Computed values

According to r2SCAN, PtBe(111) (space group #198) has a surface formation energy of 1.91 J m-2.